DFT results

Crystal	Space group	System	Method	Remark	Energy of substitution [eV]
Hf5Si3	P63/mcm	Zn substituting for Si, 1 in 12	r2SCAN	-	1.53
HfZrMoN3	P6_3mc	Sn-for-Mo substitution, 1 in 8	PBEsol	-	2.94
A15 Mo3Ge	Pm-3n	Bi substituting for Mo, 1 in 24	SG4	doubtful: it includes the strain energy of another functional's geometry	4.10
YZr2N3	I4/mmm	P-for-N substitution (next to 1 Y and 5 Zr), 1 in 15	MACE-MPA-0 (machine-learned potential)	-	1.52
Pt2In3	P-3m1	Na-for-In substitution (6-fold site), 1 in 18	r2SCAN+rVV10	doubtful	0.40
CuAu-ordered CuAlSe2	-	Ni-for-Cu substitution, 1 in 8	rVV10	-	0.43
V2Al3	P4/m	Ge-for-Al substitution (next to 6 Al and 6 V), 1 in 18	mBEEF	doubtful: it includes the strain energy of another functional's geometry	0.25
Hg3Se2Te	Pmm2	As-for-Te substitution, 1 in 4	r2SCAN+SOC	doubtful: it includes the strain energy of another functional's geometry	0.90
hexagonal Y3Ge5	P-62c	Lu-for-Y substitution, 1 in 12	r2SCAN	-	0.39
Y3AuAl3Ge2	P31m	Hf substituting for Y, 1 in 9	r2SCAN	-	1.25
Ca2Pd4Ge3Si	C222	Zr-for-Ca substitution, 1 in 6	r2SCAN+SOC	doubtful: it includes the strain energy of another functional's geometry	0.77
Ge2Bi2Te5	R3m	Sb-for-Ge substitution (site 2 of 2), 1 in 8	rVV10	-	0.43
Ta3Sn	Pm-3n	W substituting for Sn, 1 in 8	GAM	doubtful: it includes the strain energy of another functional's geometry	0.24
GaAl3PAs3	P3m1	Ge substituting for P, 1 in 4	HSE06	-	2.56
Hf3Ni4Ge2Si2	C2/m	In-for-Si substitution, 1 in 6	r2SCAN+SOC	doubtful: it includes the strain energy of another functional's geometry	2.16
B11 TiAu	P4/nmm	Ag substituting for Au, 1 in 16	r2SCAN	-	0.81
Y2Pt3AuAl4	P-4m2	Ni substituting for Pt (4-fold site), 1 in 12	PET-OMat-S (machine-learned potential)	-	1.22
Ba2CuO4	I4/mmm	Co-for-Cu substitution, 1 in 5	r2SCAN	-	-2.19
CdSiN2	Pna2_1	P-for-N substitution (site 2 of 2), 1 in 16	r2SCAN+rVV10	-	2.39
Pd5CuIn2	Pbam	Ag substituting for Cu, 1 in 4	r2SCAN+SOC	doubtful: it includes the strain energy of another functional's geometry	0.12
ScRhNiZn	F-43m	Co-for-Ni substitution, 1 in 8	rev-vdW-DF2	doubtful: it includes the strain energy of another functional's geometry	0.25
WGe2	I4/mmm	Ag substituting for W, 1 in 9	PET-MAD-S 1.6 (machine-learned potential)	-	2.41
Rb2ScAgF6	I4/mmm	Cl-for-F substitution, 1 in 18	r2SCAN	-	2.19
cubic perovskite BaMoO3	-	Cr-for-Mo substitution, 1 in 8	PBEsol	doubtful	-0.06